1. Ba1 Ca1 Pb1 Se4 Sr1 (No. 10): DFT-HSE06 energy of mixing from Sr2CaPbSe4 and Ba2CaPbSe4 in the P2/m structure 14.18 meV/atom